PtLi₄SiO₆ (space group C2)
functional: r2SCAN meta-GGA
distance to the next valence band: 0.22 eV

C14H19NO (space group P21)
functional: r2SCAN+rVV10
distance to the next valence band: 0.00 eV

ZrCaO₃ (space group Pbam)
functional: r2SCAN meta-GGA
distance to the next valence band: 0.00 eV

C₈H₉N₃O₂ (space group P1̄)
functional: r2SCAN+rVV10
distance to the next valence band: 0.01 eV

Ag3Ga(PO4)2 (space group C2/m)
functional: r2SCAN meta-GGA
distance to the next valence band: 0.36 eV

PaTlSiO₅ (space group C2/c)
functional: r2SCAN meta-GGA
distance to the next valence band: 0.59 eV

C₁₄H₁₂CaN₂O₁₀ (space group P1̄)
functional: r2SCAN+rVV10
distance to the next valence band: 0.04 eV

LaRhSe3 (space group Pnma)
functional: r2SCAN meta-GGA
distance to the next valence band: 0.16 eV